DFT results

r2SCAN run on ScMg3 in P4/mmm, #123 finished: Vzz at the Sc nucleus = -2.41 ×10²¹ V/m², EFG asymmetry parameter η at the Sc site = 0.00, size of the Sc NMR quadrupolar coupling CQ = 12.8 MHz, highest Sc NQR frequency = 2.75 MHz
r2SCAN+rVV10 run on SrAgSbTe3 in P21/m, #11 finished: conduction-band effective mass along b = 0.12 m_e, electron effective mass in a direction tilted 5 degrees from the a axis = 0.34 m_e, electron effective mass at 5° from c* = 4.3 m_e